Crystal	Case	Theory	Remark	Result
reaction 2 NH2* → NH3* + NH* on Mo/N-terminated β-Mo2N(001)	-	RPBE//rev-vdW-DF2	not checked against measurements; the program warned about an electronic state	ΔE of reaction with adsorbates at infinite separation -0.04 eV
amorphous MoO3 with 4.1 OH per nm² (a model of molybdenum's native oxide), carrying the product of O-H* + MoO2Cl2 → O-MoO2Cl* + HCl	reaction MoO2Cl* + H2 → MoHO2* + HCl, 1.46 nm² cell	ωB97M-V//r²SCAN+rVV10	not checked against measurements; one patch of a glass that a learned potential made; the precursor's own reaction is doubtful	energy of the adsorbed products relative to the separated reactants 0.75 eV; overall reaction energy, separated reactants to separated products 1.06 eV; ΔE, separated reactants → separated products, annealed surface 0.89 eV; reaction energy for desorption of the gaseous product 0.31 eV
bond-breaking step CCO* → C2* + O* on oxygen-precovered rhodium (111), 7.9 O nm⁻²	1.01 nm² cell	optB88-vdW//rev-vdW-DF2	not checked against measurements; the layer rearranges into a higher form than its reference, and a lower one may exist; the search may have missed a lower arrangement of the layer	ΔE of reaction with adsorbates at infinite separation 2.88 eV
the reaction SiH2OC(CH3)(CHC(CH3)(O))* → SiHOC(CH3)(CHC(CH3)(O))* + H* on Si-terminated PtSi(011) (axes b < a < c)	-	rev-vdW-DF2	not checked against measurements	ΔE of reaction with adsorbates at infinite separation -0.55 eV
Zn(C₂H₅)* + H* → Zn* + C₂H₆* on the Mo(110) surface	-	optB88-vdW//rev-vdW-DF2	this method puts whole depositions too far uphill	ΔE of reaction with adsorbates at infinite separation -0.06 eV
surface reaction CH₂C(O)NC_ads → CHC(O)NC_ads + H_ads on single-crystal Ru(101̄5)	-	RPBE//rev-vdW-DF2	not checked against measurements	ΔE of reaction with adsorbates at infinite separation 0.52 eV
amorphous HfO₂ surface with an OH density of 6.7 nm⁻²	reaction O-H* + MoCl5 → O-MoCl4* + HCl at a full inhibitor layer of butylphosphonic acid (bound by BuPO3H2 + OH* → PC4H10O3* + H2O; 3.3 per nm²), 1.19 nm² cell	rev-vdW-DF2//r²SCAN+rVV10	not checked against measurements; one patch of a glass that a learned potential made; the separated products may be too high	overall reaction energy, separated reactants to separated products -0.62 eV
SiO₂ (amorphous, 4.1 surface F per nm²)	reaction HfCp(NMe2)3 → Hf(C5H5)(NMe2)2* + NMe2* (opening one of the surface's Si-O bonds; HfCp(NMe2)3 = (cyclopentadienyl)tris(dimethylamido)hafnium), 1.45 nm² cell	rev-vdW-DF2//r²SCAN+rVV10	not checked against measurements; one patch of a glass that a learned potential made; the slab has a lower form	energy of the adsorbed products relative to the separated reactants -1.44 eV